KNbSe2 (#11) was studied in r²SCAN+rVV10, where its theoretical density equals 5.24 g/cm³, its ΔE vs. competing phases equals 44 meV/atom, its E_coh equals 4.44 eV per atom and its electronic DOS g(E_F) equals 0.27 per eV per atom.
Within r²SCAN, SrCuC (P-3m1) is found to have a theoretical density of 4.10 g/cm³, a ΔE vs. competing phases of 28 meV/atom, an E_coh of 4.53 eV per atom and an electronic DOS g(E_F) of 0.42 per eV per atom.